Within DFT-PBEsol, the (001) surface of Mn5Ga6 in Immm (5.9 Å film) is found to have a work function Φ of 4.6 eV. A neutral Ba vacancy in BaIrRhP2 in I-4m2 (25-atom cell) was studied in DFT-r2SCAN, where its mean density of states in a window of roughly ±0.4 eV centred on EF equals 0.480 states/eV per atom. A Bi-on-Te substitution (site 5 of 6) in HfMo3Se2Te6 in P3m1, No. 156 (1 out of 24) was studied in MACE-MPA-0 (machine-learned potential) (remark: doubtful: it includes the strain energy of another functional's geometry), where its substitutional energy equals 1.1 eV. Within HISS, a (110) slab of Y4Ag3Zn in P4/mmm, No. 123 (t_film = 7.5 Å) is found to have a work function Φ of 3.4 eV. CdHgZnS3 in C2, No. 5 was studied in DFT-r2SCAN, where its mh* (harmonic average over directions) equals 0.704 m₀. Within DFT-r2SCAN, a Ge-on-Fe substitution in FeSi in Pm-3m, No. 221 (1 out of 16) is found to have a substitutional energy of 5.5 eV. Within DFT-HSE06, a (100) slab of MoSi2-type Au2Al (t_film = 8.3 Å) (remark: doubtful: it includes the strain energy of another functional's geometry) is found to have a surface energy per unit area of 1.2 J m-2. Within DFT-PBEsol, Co2AgAl4 in R-3m, No. 166 is found to have a lattice parameter a of 2.783 Å, a unit cell dimension c of 43.08 Å, a D_calc of 5.755 g/cm3, an average nearest-neighbor distance of 2.478 Å and a minimum interatomic distance of 2.423 Å.